Q: What does rVV10 give for Sn2SeCTe5 [No. 156]?
A: The formation energy is 0.37 eV/atom.

Q: What does DFT-LDA give for NaCl-type cadmium monosulfide?
A: The formation energy is -0.60 eV/atom.
Experiment gives CdS (α, wurtzite, P63mc) a formation enthalpy of -34.5 kcal/mol (298 K).

Q: What does r2SCAN meta-GGA give for ZnCdAl4Se8 [No. 5]?
A: The formation energy is -0.98 eV/atom.

Q: What does PET-OMAD-S+D3(BJ) (machine-learned potential) give for AgInCl4 [No. 12]?
A: The formation energy is -0.95 eV/atom.

Q: What does PBE+U give for Gd4PtZn [No. 216]?
A: The formation energy is -0.50 eV/atom.

Task: estimate the PET-OMAD-S (machine-learned potential) result for Ga2SbI [No. 187] (remark: doubtful: it includes the strain energy of another functional's geometry).
Answer: formation energy 0.00 eV/atom

Q: What does DFT-LDA give for ScGe2SbS5 [No. 156]?
A: The formation energy is -0.81 eV/atom.

Task: estimate the DFT-LDA result for NbTa2ReTe8 [P3m1] (remark: doubtful: it includes the strain energy of another functional's geometry).
Answer: formation energy -0.24 eV/atom

Q: What does DFT (PBE) give for CdPbSSe [No. 160]?
A: The formation energy is -0.47 eV/atom.

Task: estimate the revPBE result for Ta2W3CN4 [No. 38] (remark: doubtful: it includes the strain energy of another functional's geometry).
Answer: formation energy -0.39 eV/atom

Task: estimate the r2SCAN meta-GGA result for Hf2TiIrSi4 [No. 6].
Answer: formation energy -0.61 eV/atom

Q: What does DFT (PBE) give for TaPtAl2 [No. 139]?
A: The formation energy is -0.31 eV/atom.

Q: What does PET-OMat-S (machine-learned potential) give for Ge3Si2C3 [No. 156]?
A: The formation energy is 0.39 eV/atom.

Task: estimate the r2SCAN meta-GGA result for HfWO5 [No. 31] (remark: doubtful: it includes the strain energy of another functional's geometry).
Answer: formation energy -2.86 eV/atom

Q: What does r2SCAN meta-GGA give for Cd3Se2Te [No. 156] (remark: doubtful: it includes the strain energy of another functional's geometry)?
A: The formation energy is -0.67 eV/atom.

Q: What does r2SCAN meta-GGA give for Na4HgAs2 [No. 166]?
A: The formation energy is -0.52 eV/atom.